- amorphous In-Ga-Zn oxide (In:Ga:Zn = 2:2:1), In atom (with a share of the trapped electrons; neighbours O at 2.17, 2.18, 2.20 and 2.25 Å; nearest metal Ga at 2.64 Å; 2.79 Å from the defect) at interstitial H (charge -1; as a hydroxyl; nearest metals Ga at 2.7 Å, In at 2.7 Å, In at 2.8 Å, In at 2.9 Å and In at 3.1 Å): HSE06 ΔSCF on r2SCAN geometries (remark: not checked against measurements; a learned potential made the glass; metals trap two of the electrons, and in HSE06 such forms are almost never as stable as charge +1; without the cell's charged background, about 0.2 eV higher per unit of positive charge) EB(In 3d) − ⟨EB(In 3d, defect-free film)⟩ -0.61 eV